DFT results

Task: estimate the ωB97M-V/SMD//B3LYP-D4 with no outer waters result for the Sn(C10H12N2O8)²⁻ ion in water solution (roughly trigonal prismatic, singlet, ligand bound by 2 amine N and 4 carboxyl O; ligand, in any protonation state: ethylenediaminetetraacetate).
Answer: intrinsic atomic orbital charge on Sn 0.98 e and intrinsic atomic orbital charge on the ethylenediaminetetraacetate ligand -2.97 e